- native oxide of tungsten, modeled as amorphous WO3 with 4.1 OH per nm², reaction O-H* + Ru(EtCp)2 → O-Ru(EtCp)* + EtCpH (Ru(EtCp)2 = bis(ethylcyclopentadienyl)ruthenium) at a full inhibitor layer of bis(dimethylamino)dimethylsilane (bound by SiMe2(NMe2)2 + 2 H* → SiC4H13N* + C2H7N; 2.0 per nm²), less one molecule per cell,, 1.46 nm² supercell: r2SCAN+rVV10 (remark: not checked against measurements; from a constrained structure, not a true saddle; one patch of a glass that a learned potential made) saddle-point energy relative to the isolated reactants 0.76 eV, activation energy from the adsorbed state 1.85 eV, E_TS(inhibited) − E_TS(uninhibited), each at its best site 0.89 eV
- a-Al2O3 (7.2 OH/nm²), reaction O-H* + MoO2Cl2 → O-MoO2Cl* + HCl at a full inhibitor layer of (diethylamino)trimethylsilane (bound by SiMe3(NEt2) + H* → SiC3H9* + C4H11N; 2.7 per nm²), 1.11 nm² supercell: rev-vdW-DF2//r2SCAN+rVV10 (remark: not checked against measurements; one patch of a glass that a learned potential made; the slab has a lower form) saddle-point energy relative to the isolated reactants 0.34 eV, activation energy from the adsorbed state 0.72 eV, adsorbed-product state energy with respect to the isolated reactants -0.21 eV, overall energy change of reaction from isolated reactants to isolated products -0.06 eV
- bare Mo(110), reaction [C2H5O]* + Ru(tmm)(CO)3 → [C2H5O]Ru(tmm)(CO)2* + CO (Ru(tmm)(CO)3 = tricarbonyl(trimethylenemethane)ruthenium) at a full inhibitor layer of ethanol (bound by EtOH → C2H5O* + ½ H2; 5.9 per nm²), 1.54 nm² cell: rev-vdW-DF2//r2SCAN+rVV10 (remark: not checked against measurements; from a constrained structure, not a true saddle) saddle-point energy relative to the isolated reactants 2.92 eV, activation energy from the adsorbed state 3.27 eV
- bare ruthenium(0001), reaction Hf(NEtMe)4 → C12H31HfN4* + H* (by C-H scission; Hf(NEtMe)4 = tetrakis(ethylmethylamido)hafnium) at a full inhibitor layer of pyridine (bound by pyridine → pyridine*; 2.5 per nm²), 1.57 nm² supercell: rev-vdW-DF2//r2SCAN+rVV10 (remark: not checked against measurements; the inhibitors move aside, over an unknown barrier) saddle-point energy relative to the isolated reactants 0.31 eV, activation energy from the adsorbed state 0.47 eV, E_TS(inhibited) − E_TS(uninhibited), each at its best site 3.01 eV, adsorbed-product state energy with respect to the isolated reactants -0.14 eV
- bare tungsten(110), reaction Mo(cht)(CO)3 → C10H7MoO3* + H* (by C-H scission; Mo(cht)(CO)3 = tricarbonyl(cycloheptatriene)molybdenum), 1.13 nm² supercell: optB88-vdW//r2SCAN+rVV10 (remark: r2SCAN+rVV10 missed its lab check on barriers) saddle-point energy relative to the isolated reactants -4.71 eV
- a-SiO2 (4.1 OH/nm²), reaction O-H* + Ru(tmm)(CO)3 → O-Ru(CO)3(tmm·H)* (Ru(tmm)(CO)3 = tricarbonyl(trimethylenemethane)ruthenium) at a full inhibitor layer of trimethoxy(phenyl)silane (bound by SiPh(OMe)3 + H* → SiC8H11O2* + CH4O; 2.1 per nm²), less one molecule per cell,, 1.45 nm² supercell: rev-vdW-DF2//r2SCAN+rVV10 (remark: not checked against measurements; from a constrained structure, not a true saddle; one patch of a glass that a learned potential made; the reference layer relaxed to a lower form; the slab has a lower form) saddle-point energy relative to the isolated reactants 0.94 eV, activation energy from the adsorbed state 1.62 eV, E_TS(inhibited) − E_TS(uninhibited), each at its best site 0.70 eV
- a-TiO2 (4.1 OH/nm²), reaction Ru(tmm)(CO)3 → Ru(tmm)(CO)2* + CO (Ru(tmm)(CO)3 = tricarbonyl(trimethylenemethane)ruthenium) at a full inhibitor layer of butanethiol (bound by BuSH + OH* → C4H9S* + H2O; 2.7 per nm²), 1.46 nm² supercell: rev-vdW-DF2//r2SCAN+rVV10 (remark: not checked against measurements; one patch of a glass that a learned potential made) saddle-point energy relative to the isolated reactants 1.44 eV, activation energy from the adsorbed state 2.10 eV, E_TS(inhibited) − E_TS(uninhibited), each at its best site 0.39 eV, adsorbed-product state energy with respect to the isolated reactants 1.13 eV, overall energy change of reaction from isolated reactants to isolated products 1.14 eV
- amorphous Si3N4 with 4.3×10¹⁴ cm⁻² NH2 and 4.3×10¹⁴ cm⁻² NH, reaction [C2H3O2]* + HfI4 → I* + [C2H3O2]HfI3 at a full inhibitor layer of acetic acid (bound by AcOH + NH2* → C2H3O2* + NH3; 4.3 per nm²), less one molecule per cell,, 1.16 nm² supercell: HSE06-D3(BJ)//r2SCAN+rVV10 (remark: not checked against measurements; its edge-sharing tetrahedra may be unusually reactive; one patch of a glass that a learned potential made; the slab has a lower form) saddle-point energy relative to the isolated reactants 0.52 eV, activation energy from the adsorbed state 2.76 eV, adsorbed-product state energy with respect to the isolated reactants -1.10 eV, overall energy change of reaction from isolated reactants to isolated products 0.03 eV